With r2SCAN meta-GGA, we obtain for Ag2NiGeSe4 [I-4] (no spin) (remark: doubtful: it includes the strain energy of another functional's geometry) a total energy relative to the FM-initialised calculation of 148.8 meV per Ni atom.

Calculations on C<sub>13</sub>H<sub>17</sub>F<sub>2</sub>N<sub>5</sub>O<sub>2</sub>Pt [P-1, No. 2] with r2SCAN+D3(BJ) (remark: without LO-TO splitting) yield a highest Γ-point phonon frequency of 3299 cm^-1.

Calculations on MgZrRuRh [P-43m] with AM05 (remark: doubtful: it includes the strain energy of another functional's geometry) yield an E<sub>f</sub> of -0.5 eV atom⁻¹.

Calculations on WCrSi<sub>4</sub>C<sub>6</sub> [P3m1, No. 156] with SevenNet-0 (machine-learned potential) yield an E<sub>f</sub> of 0.0 eV atom⁻¹.

Calculations on NaLi2CrO4 [I-42m] (at 2.5 GPa) with r2SCAN meta-GGA yield a density of states within about 0.2 eV of the Fermi energy of 0.266 states/eV per atom, a spin polarisation near the Fermi level of 100 % and a maximum local spin moment of 0.983 Bohr magnetons.

Calculations on Rb<sub>2</sub>AgBr<sub>7</sub> [I4/mmm, No. 139] with HSE06 hybrid DFT yield a m<sub>e</sub>* of 0.32 m_e.

With r2SCAN meta-GGA, we obtain for TiGa<sub>7</sub> [Fm-3m, No. 225] an average volume per atom of 17 A^3/atom.

With r2SCAN meta-GGA, we obtain for Cd<sub>3</sub>N<sub>2</sub> [C2/m, No. 12] a D<sub>calc</sub> of 7.926 g cm⁻³, a mean nearest-neighbor separation of 2.287 Å, a cell length a of 15.22 Å, a unit cell dimension b of 3.492 Å, a lattice constant c of 8.817 Å and a conventional-cell β of 101.6 degrees. In experiments on Cd3N2 (Ia-3), the density is 7.67 g/cm³.